Compound	Theory	Remark	Result
elementary step AlHCl₂* + * → AlCl₂* + H* on Rh(111)	rev-vdW-DF2	-	Al-H distance in the transition state (breaking bond) 2.30 Å; magnitude of the transition state's imaginary frequency (rigid slab) 321 cm-1; net Bader charge on the adsorbate in the transition state 0.58 e
Al(C₂H₅)Cl* fragmentation step giving AlCl* + C₂H₅* on a CoAl(110) slab with an Al/Co mixed termination	harmonic transition-state theory on r²SCAN+rVV10//rev-vdW-DF2	the same calculation in rev-vdW-DF2 missed its lab check on barriers; the slab's lower magnetic state isn't used	log10 of the forward rate constant in s⁻¹ (200 °C) 8.3; log10 of the forward rate constant in s⁻¹ (300 °C) 8.8; log10 of the forward rate constant in s⁻¹ (400 °C) 9.2; log10 of the backward rate constant in s⁻¹ (300 °C, per site at unit coverages) 6.7